First-principles data

[r2SCAN on r2SCAN+rVV10 geometries] free-standing (101) slab of tetragonal (P42/nmc) HfO2 with 6 cation layers, indexed on a 3.6 × 3.6 × 5.2 Å cell, 1×2 cell, bare, doped with 2 La for Hf and 1 O vacancy per 89 Å² cell, dopants in the outermost cation layer (remark: the same calculation in r2SCAN+rVV10 missed its lab check; the doped film is only metastable; the doped film is only metastable with the dopants in the middle): segregation energy from the film's middle (negative if favorable) = -1.881 eV per La